Computed values

bare Si(111), with adatoms and rest atoms (2×2), surface Si atom (bonded to 4 Si; 1.3 Å below the surface's top heavy atom; one of 9 alike) by r²SCAN+rVV10 (remark: the real surface's full reconstruction is left out) → shortest bond length Si-Si 2.39 Å, longest bond length Si-Si 2.47 Å